DFT results

According to HSE06, trigonal As₂CaCd₂ (#164) has a total magnetic moment per atom of 0.00 μB/atom.